Computed values

According to r²SCAN, Pd2Cu5 [#15] has a V/N of 12.5 Å³/atom.

According to r²SCAN, Ba3In2O5Te [#123] has a modulus of elasticity in shear of 40 GPa and an elastic modulus (E) of 103 GPa.